DFT results

1. r-TiO2 (rutile phase), (111) film, strain ratio ε/ε_coherent = 25% on SnO2, SG C2: PBEsol (remark: not checked against measurements; its symmetry isn't settled) lowest zone-center optical phonon frequency of the 24-atom cell without LO-TO splitting 11 cm^-1, highest long-wavelength optical phonon frequency (24-atom cell, no longitudinal-transverse splitting) 781 cm^-1
2. yttrium- and tantalum-doped TiO2 anatase (1 Y and 1 Ta in place of titanium in 8 formula units), lowest-energy config. found, stress σ = 0, s.g. P1: PBEsol (remark: not checked against measurements) lowest zone-center optical phonon frequency of the 24-atom cell without LO-TO splitting 48 cm^-1, highest long-wavelength optical phonon frequency (24-atom cell, no longitudinal-transverse splitting) 905 cm^-1